Simulation summary

CoNiSn8 (space group C222) by vdW-DF-cx -> formation energy -0.07 eV/atom
Ba2TiSnO6 (space group Pmm2) by DFT-PBE -> lattice constant a 4.110 Å, lattice constant b 8.165 Å, lattice constant c 4.195 Å, density 6.336 g/cm³, mean distance to the nearest neighbour 2.155 Å
cubic Ca3NAs by DFT-PBE -> hole mass (harmonic mean over directions) 0.197 m_e
ScInGa2O6 (space group R3) by SevenNet-l3i5+D3(BJ) (machine-learned potential) -> elastic constant C44 63.70 GPa, Poisson's ratio (Hill average) 0.317, longitudinal speed of sound in a polycrystal 6.607 km/s, transverse speed of sound in a polycrystal 3.418 km/s, elastic Debye temperature 511.9 K
YGa3Al4N8 (space group Cm) by DFT-PBEsol -> mean electron effective mass 0.25 m_e
ordered In0.5Ga0.5N (space group P3m1) by PET-OMAD-S (machine-learned potential) -> volume 13.4 Å³/atom
VPtTe4 (space group P2/m), under +6.75% shear between [100] and [010] by PBE+D3(BJ) -> density of states within about 0.2 eV of the Fermi level 0.594 states/eV per atom, spin polarisation near the Fermi level 46.68 %, largest spin moment on one atom 1.607 μB, energy relative to the unstrained cell 10.58 meV/atom, shear stress 2.009 GPa
BC2N (space group P2221), +2% uniaxial strain along [001], other dimensions held by DFT-PBEsol -> mean distance to the nearest neighbour 1.558 Å, shortest distance from B to its first shell of neighbours 1.581 Å, longest distance from B to its first shell of neighbours 1.591 Å